Computed values

| Formula | Space group | Case | Functional | Remark | Result |
|---|---|---|---|---|---|
| added fluorine atom in amorphous Ti₃₇Al₂₇C₃₆ | - | one structural model, bottleneck (highest saddle) of the easiest percolating pathway, distances to Al: 1.80, 1.81, 2.67 Å, zero-point energy neglected | RPBE on rescaled r²SCAN geometries | not checked against measurements; for H in metallic glasses such barriers are mostly above the measured ones; a learned potential made the glass | activation energy for permeation per atom relative to F₂ gas -1.85 eV; activation energy for diffusion Qd 1.80 eV |
| clean GaAs(001) with the β2(2×4) reconstruction | - | neutral Zn atom on Ga's site, slab model with a 2.55 nm² lateral cell | RPBE//r²SCAN+rVV10 | r2SCAN+rVV10 missed its lab check; a carrier lies partly on the slab's underside; may include the trapping of the dopant's carrier | segregation energy from the sixth atomic layer to the second atomic layer (a fourfold site) (negative if favourable) 0.21 eV; segregation energy from the sixth atomic layer to the second atomic layer (a threefold site) (negative if favourable) -0.11 eV; ΔE_seg (L6 → L4), <0 favourable -0.02 eV |
| clean TiN(100) surface | - | reaction [CH3O]* + Hf(NMe2)4 → NMe2* + [CH3O]Hf(NMe2)3 (Hf(NMe2)4 = tetrakis(dimethylamido)hafnium) at a full inhibitor layer of trimethoxy(propyl)silane (bound by Si(nPr)(OMe)3 → SiC5H13O2* + CH3O*; 1.7 per nm²), 1.78 nm² of surface per supercell | r²SCAN+rVV10 | not checked against measurements; an unconfirmed saddle; its electronic state is in doubt | barrier height measured from the adsorbed state 1.02 eV |
| gas-phase reaction Si(NHMe)(NMe2)3 → SiH(NMe2)3 + HN=CH2 | - | - | ωB97M(2)//PBE0-D3(BJ) | not checked against measurements | ΔH_rxn at 298 K 175.2 kJ mol⁻¹ |
| adsorbate-free buckled-dimer Si(100)-p(2×2) surface | - | recoil ejection of Si from the surface, kick along the outward normal to the Si atom, which has 3 Si-Si bonds to the surface and is outermost, 1.18 nm² cell at 0 K | PBEsol on r²SCAN geometries | the same calculation in r2SCAN missed its lab check on differences between elements' cohesive energies | vertical dissociation energy for removing a neutral silicon atom at fixed geometry 6.44 eV |
| AlN(0001) surface terminated by NH₂ on three quarters of the top Al and by NH₃ on the remaining quarter | - | reaction N-H* + Si(nPr)(OMe)3 → N-Si(nPr)(OMe)2* + MeOH (Si(nPr)(OMe)3 = trimethoxy(propyl)silane), 1.00 nm² of surface per supercell | r²SCAN+rVV10 | the polar slab has an unscreened field | dTS(H–O) of the bond formed in the reaction 1.06 Å; dTS(Si–N) of the bond formed in the reaction 1.75 Å; dTS(N–H) of the bond cleaved in the reaction 1.48 Å; dTS(Si–O) of the bond cleaved in the reaction 2.32 Å; lower bound on the saddle-point imaginary frequency 83 1/cm; ΔZPE‡ relative to the separated reactants 0.04 eV |
| water-solvated H₃PO₂ | - | singlet, protonated at O; ligand, in any protonation state: hypophosphite | B3LYP-D4/C-PCM with no outer waters | - | harmonic wavenumber of the highest-frequency mode 3726 1/cm |
| B-doped silica glass with B/Si = 4/15 (simulated as Si₃₀B₈O₇₂) | - | reaction B-O + NH3 → B-NH2 + H-O of one molecule with one B-O bond, unreacted molecule beside a typical bond of length 1.36 Å, where the B under attack has 3 O neighbors and the departing O has 1 B and 1 Si, at 143° to the bond | r²SCAN+rVV10 | the glass is a bond-switching model | Bader atomic charge Q of the attacked boron centre 2.43 e; Bader charge of the leaving oxygen -1.64 e; Bader charge q of the N from the incoming molecule -1.37 e; Bader charge q(H) of the transferred atom 0.47 e |
| the gas-phase oxidative addition Mo(C6H6)(CO)2 + NH3 → MoH(C6H6)(NH2)(CO)2 | - | - | ωB97X-D3(BJ) | - | ΔS of reaction at 1 bar and 298 K -143.5 J/(mol K); ZPE correction to ΔH_rxn -0.3 kJ mol⁻¹ |
| BN | F-43m | interstitial Mg atom, +2 charge state, 1 × 10²⁰ defects per cm³, excluding phonon scattering by free carriers | r²SCAN + T-matrix and Boltzmann transport | this method missed its lab check on dopants that give free carriers; the defect's scattering is probably a little low | average defect scattering rate of 3 THz phonons from the force-constant difference alone 0.94 ns⁻¹; average defect scattering rate of 4 THz phonons from the force-constant difference alone 3.2 ns⁻¹; average defect scattering rate of 6 THz phonons from the force-constant difference alone 21 ns⁻¹; average defect scattering rate of 8 THz phonons from the force-constant difference alone 95 ns⁻¹; average defect scattering rate of 12 THz phonons from the force-constant difference alone 410 ns⁻¹; average defect scattering rate of 16 THz phonons from the force-constant difference alone 170 ns⁻¹ |
| vacancy on the bcc Mo(110) surface | - | larger supercell (126 sites), unreconstructed surface | r2SCAN | this method missed its lab check on pure metals' adatoms | energy barrier to migration parallel to [001] 1.31 eV; migration energy barrier transverse to [001] 1.31 eV |
| gas-phase reaction SiH2(CH3)2 → SiHCH3 + CH4 | - | - | ωB97M-V//PBE0-D3(BJ) | not checked against measurements | ΔrH(298 K) 218.8 kJ mol⁻¹ |
| HfZrO4 | Pc | Pt on Hf's site, net spin 0 μB at charge -2 and 1 μB at charge -3, in a metastable form at charge -3 | HISS | one charge is never the lowest (negative U); such values missed their lab check | Franck–Condon relaxation energy in charge state -2 after a vertical transition from charge state -3 1.64 eV; SHR in charge state -2, from the geometry of charge state -3 32; ħω_eff, charge state q = -2, along the -2/-3 configuration coordinate 48 meV; Franck–Condon relaxation energy in charge state -3 after a vertical transition from charge state -2 1.48 eV; SHR in charge state -3, from the geometry of charge state -2 33; ħω_eff, charge state q = -3, along the -2/-3 configuration coordinate 40 meV |
| Co | P63/mmc | O trapped at a vacancy, ferromagnetic | r²SCAN on rescaled RPBE geometries | not checked against measurements; this functional tends to overestimate metals' moments | log₁₀(N_vac/N_host) for a trapped O fraction of 0.5 at T = 100 °C -15.9; log₁₀(N_vac/N_host) for a trapped O fraction of 0.5 at T = 400 °C -9.3; log₁₀(N_vac/N_host) for a trapped O fraction of 0.5 at T = 800 °C -6.2 |
| reaction Rh(acac)(cod)(g) + 11 (CH3)2NNH2(g) → Rh(s) + 11 CH3NCH2(g) + 11 HCN(g) + 2 CO(g) + 41/2 H2(g) | - | acac: acetylacetonate, cod: 1,5-cyclooctadiene | optB88-vdW//rev-vdW-DF2 | this method missed its lab check, putting depositions too far uphill | ΔE_rxn (electronic) 22.38 eV; Gibbs free energy of reaction at 200 °C and 1 bar partial pressure of each gas -6.31 eV; Gibbs free energy of reaction at 300 °C and 1 bar partial pressure of each gas -11.04 eV; Gibbs free energy of reaction at 400 °C and 1 bar partial pressure of each gas -15.83 eV |
| Si–Rb pair (neutral atoms, isolated) | - | pair energy minus the sum of the isolated-atom energies, lowest state found | scalar-relativistic MP2 | not checked against measurements | interatomic potential at 1.3 Å 36.15 eV; interatomic potential at 1.4 Å 24.75 eV; interatomic potential at 1.5 Å 17.09 eV; interatomic potential at 1.6 Å 11.93 eV; interatomic potential at 1.8 Å 5.982 eV; interatomic potential at 2 Å 3.044 eV |
| low-density a-InGaZnO₄ model with ρ = 5.24 g·cm⁻³ | - | O atom (bonded to 1 In, 2 Ga and 1 Zn; 3.37 Å from the defect) at an O vacancy holding one H (charge +1; as H on metal; the missing O was bonded to 2 In and 2 Zn; nearest metals Zn at 1.7 Å, In at 2.3 Å, Zn at 2.4 Å, In at 2.8 Å and Zn at 4.3 Å) | LAK on r²SCAN geometries | such values missed their lab check; a learned potential made the glass; includes a lasting rearrangement of the glass | nuclear quadrupole coupling constant C_Q of ¹⁷O -0.78 MHz |
| a-Al₂O₃ with an areal fluorine density of 7.2×10¹⁴ cm⁻² | - | reaction AlCl2* + F* + SiCl4(g) → AlCl3* + SiFCl3(g) at a top Al atom (originally bonded to 2 O and 2 F), periodic surface cell, 1.11 nm² in area | RPBE//r²SCAN+rVV10 | not checked against measurements; a state may be metastable; one patch of a glass that a learned potential made; the surface is metastable, as it has a lower form | ΔE_uptake of the ligand 0.72 eV |
| amorphous In-Ga-Zn oxide (In:Ga:Zn = 1:3:6) | - | O atom (bonded to 4 Zn; 2.92 Å from the defect) at interstitial H (charge -1; as H on metal; nearest metals Zn at 1.6 Å, Zn at 1.7 Å, Ga at 2.3 Å, Zn at 2.9 Å and Zn at 3.0 Å) | r2SCAN | not checked against measurements; a learned potential made the glass; usually not the lowest form at this charge; without the cell's charged background, about 0.2 eV higher per unit of positive charge; with the core hole its sign may differ | initial-state O 1s core-level binding energy shift relative to the O average in the defect-free film -0.10 eV; initial-state oxygen 1s core-electron binding energy minus that of the same atom without the defect 0.22 eV |
| hydrogen-passivated Si₀.₅Ge₀.₅(100)-2×1 surface with a single H bonded to every dimer atom | - | etch step F2(g) → F (on the site's neighbour Ge) + F (on the site's neighbour Ge), with the surface's Ge-Ge parted (the first reaction of F2 near the Si-Ge back bond of (*Ge)(*GeH)(*Si)SiH), at a site with one Si that starts bonded to H at 1.49, Si at 2.36, Ge at 2.40 and Ge at 2.45 Å, 1.22 nm² cell | RPBE//r²SCAN+rVV10 | not checked against measurements; one random arrangement of the alloy | reaction energy from separated reactants to product -3.82 eV |
| pristine (111) facet of Pt | - | ordered monolayer of the thiol C11H24S (R-SH → RS* + ½ H2, R = undecyl), grafting density 5 molecules/nm², 1 per simulation cell | r²SCAN+rVV10 on rev-vdW-DF2 geometries | this kind of calculation missed its lab check; such changes were mostly too negative | WF shift vs. uncoated substrate -2.37 eV |
| L12 Ru₃Nb | - | - | RPBE + Boltzmann transport | the same calculation in r2SCAN missed its lab check; the mean free path is too short for Boltzmann transport to be reliable | electron-phonon resistivity ρe-ph at T = 295 K 13.9 micro-ohm cm; electron-phonon resistivity ρe-ph at T = 373 K 17.9 micro-ohm cm; electron-phonon resistivity ρe-ph at T = 673 K 33.6 micro-ohm cm |
| clean Pt(111) vs. amorphous SiO₂ with 4.1 OH/nm² | - | initial uptake of tricarbonyl(trimethylenemethane)ruthenium after the inhibitor acetylacetone (enol) (100 Pa; a layer with a one-molecule gap in each cell wherever it stays), precursor partial pressure 10 Pa | transition-state theory on r²SCAN+rVV10 (no better than guessing on published processes) | this method missed its lab check on sticking probabilities; first steps on ideal surfaces, not a film's selectivity; one patch of a glass that a learned potential made; the limits are for a further step that takes 1 s or no time; the reference surface relaxed to a lower form; the slab has a lower form; this approach missed its lab check on selectivity; uptake on Pt(111) may be too high | lower limit of log10 of the uptake-rate ratio Pt(111)/SiO₂ at 250 °C 7.3; lower limit of log10 of the uptake-rate ratio Pt(111)/SiO₂ at 350 °C 7.0; upper end of the range of log10(rate on Pt(111) / rate on SiO₂) for uptake at 250 °C 8.8; upper end of the range of log10(rate on Pt(111) / rate on SiO₂) for uptake at 350 °C 10.3 |
| beta-Si3N4 | P63/m | Hf on Si's site | r²SCAN with HSE06 band edges | spin-orbit coupling matters here, and is left out; less sure for a partly filled d or f shell; the host's gap may be too narrow | ε(0/1−) − Ev 4.79 eV; Ec − ε(0/1−) 0.98 eV; ε(1−/2−) − Ev 5.13 eV; Ec − ε(1−/2−) 0.63 eV |